Simulation summary

| compound | functional | remark | result |
|---|---|---|---|
| single Li atom on suspended 1H-MoS2 monolayer with a nearest opposite-face pair of S vacancies at 2% biaxial tension | HSE06+rVV10 on r2SCAN+rVV10 geometries | not checked against measurements; the path crosses beside the opening | trans-sheet penetration energy barrier measured from the as-landed position 4.03 eV |
| one Co atom on free-standing graphene with a divacancy rebuilt as three pentagons and three heptagons | RPBE on r2SCAN+rVV10 geometries | not checked against measurements | trans-sheet penetration energy barrier measured from the as-landed position 2.27 eV |
| one In atom on free-standing graphene with a single C vacancy | r2SCAN+rVV10 | not checked against measurements | trans-sheet penetration energy barrier measured from the as-landed position 4.00 eV |
| single In atom on bicrystalline freestanding monolayer h-BN, 21.8° tilt boundary, 5-7 ring structure with N-N bonds | r2SCAN+rVV10 | not checked against measurements; from below, a trap on the path costs more to leave | penetration barrier from above, relative to the landing site 4.08 eV; energy barrier for penetration through the sheet from below, measured from the landing site 3.82 eV |
| Hf adatom on free-standing bicrystalline graphene with a pentagon-heptagon tilt boundary, θ = 21.8° | HSE06+rVV10 on r2SCAN+rVV10 geometries | not checked against measurements; assumes that the spin changes freely | trans-sheet penetration energy barrier measured from the as-landed position 4.96 eV |
| one Fe atom on free-standing pristine monolayer 1T-HfS2 | rev-vdW-DF2 on r2SCAN+rVV10 geometries | not checked against measurements; may not be converged | trans-sheet penetration energy barrier measured from the as-landed position 2.92 eV |
| Pb adatom on free-standing N-doped monovacancy graphene, with the 3 atoms around the C vacancy replaced by N | RPBE on r2SCAN+rVV10 geometries | not checked against measurements | trans-sheet penetration energy barrier measured from the as-landed position 5.78 eV |
| isolated Cr atom on substrate-free 1T-PtSe2 single layer with a cross-layer Se vacancy pair on nearest-neighbour top and bottom sites | r2SCAN+rVV10 | not checked against measurements; may not be converged; a trap on the path costs more to leave; leaving the opening costs more | trans-sheet penetration energy barrier measured from the as-landed position 0.48 eV |
| single silver adatom on suspended monolayer GaSe without defects | rev-vdW-DF2 on r2SCAN+rVV10 geometries | not checked against measurements | trans-sheet penetration energy barrier measured from the as-landed position 1.36 eV |
| lone sodium (Na) atom on free-standing pristine monolayer h-BN, lattice stretched 2% in both in-plane directions | RPBE on r2SCAN+rVV10 geometries | not checked against measurements | trans-sheet penetration energy barrier measured from the as-landed position 9.08 eV |
| single Bi adatom on a free-standing pristine 1H-WS2 monolayer | RPBE on r2SCAN+rVV10 geometries | not checked against measurements; assumes that the spin changes freely | trans-sheet penetration energy barrier measured from the as-landed position 9.40 eV |
| single Al atom on bicrystalline freestanding monolayer h-BN, 21.8° tilt boundary, 5-7 ring structure with N-N bonds | RPBE on r2SCAN+rVV10 geometries | not checked against measurements; a trap on the path costs more to leave; from below, a trap on the path costs more to leave; the highest hop lies on one face, not in the crossing | penetration barrier from above, relative to the landing site 0.34 eV; energy barrier for penetration through the sheet from below, measured from the landing site 0.49 eV |